Simulation summary

At the r2SCAN on HSE06 geometries level, Cd on Ga's site next to Sc on Ga's site in wurtzite GaN (space group P63mc) (charge 0, spin 1/2, about Cs symmetry, nucleus: Ga with 4 N at 1.93 to 1.95 Å, 1.95 Å from the atom with the most spin, mean of 2 alike) shows an e²qQ/h for ⁶⁹Ga of 11.8 MHz and a Voronoi atomic spin population ρ of -0.005 electrons.
At the PBEsol on HSE06 geometries level, a Be_Ga center in β-Ga2O3 (space group C2/m) (charge +1, spin 1, on the Ga site with 4 O at a mean 1.84 Å, about C1 symmetry, nucleus: Ga with 6 O at 1.91 to 2.13 Å, 4.25 Å from the atom with the most spin) (remark: a lower, rearranged state exists) shows an e²qQ/h for ⁶⁹Ga of 13.1 MHz and a Voronoi atomic spin population ρ of -0.004 electrons.